First-principles data

reaction Ru(C$_{6}$H$_{6}$)* → Ru* + C$_{6}$H$_{6}$* on Al/Ru-terminated RuAl(110) / r²SCAN+rVV10//rev-vdW-DF2 (remark: this method puts whole depositions too far uphill; the slab's lower magnetic state isn't used) / ΔE of reaction with adsorbates at infinite separation 0.46 eV